First-principles data

Task: estimate the PET-MAD-S 1.6 (machine-learned potential) result for SnGe in P63/mmc.
Answer: V/N 24.5 Å³/atom

Q: What does SevenNet-l3i5 (machine-learned potential) give for YSc2N3 in C2/m?
A: The V/N is 12.6 Å³/atom.